Calculated properties

CsB2F7 (C2)
functional: GGA-PBE
formation energy: -2.94 eV per atom

KHg2InO4 (P2/m)
functional: r²SCAN
magnetic moment: 0.00 μB per atom

ThAsSe (P4/nmm)
functional: r²SCAN
shear modulus: 44 GPa
Young's modulus: 114 GPa

FeNiSi (P63/mmc)
functional: r²SCAN+rVV10
largest atomic moment: 2.52 μB
magnetisation: 0.00 T
size of the spin polarisation at Fermi level: 0.0 %
lead of parallel spins over the best other order: -59.5 meV per magnetic atom

oxovanadium(IV) hydroxide (Imm2)
functional: r²SCAN+rVV10
volume: 8.3 Å³ per atom

TiNbCl6 (Fdd2)
functional: GGA-PBE
calculated band gap: 0.19 eV

Fe7Al (Im-3m), double counting: fixed, kelvin: 1200
functional: PBEsol+DMFT at 1200 K with a fixed double counting, paramagnetic
paramagnet's gap by DMFT: 0.0 eV
paramagnet's largest lasting local moment along one axis by DMFT: 2.1 μB
largest instantaneous local moment along one axis by DMFT: 2.49 μB

CsRb2BiF6 (R3)
functional: GGA-PBEsol
formation energy: -2.64 eV per atom

CrNbF6 (P-1)
functional: r²SCAN+U
energy above competing phases: 30 meV/atom

CeScPaO6 (Imm2)
functional: r²SCAN+U
density: 7.61 g/cm³
energy above competing phases: 30 meV/atom

RaSrI4 (I41/amd)
functional: HSEsol
formation energy: -1.91 eV per atom

K2CuTaSe4 (Fddd)
functional: r²SCAN
density: 4.49 g/cm³
energy above competing phases: 10 meV/atom
cohesive energy: 4.06 eV/atom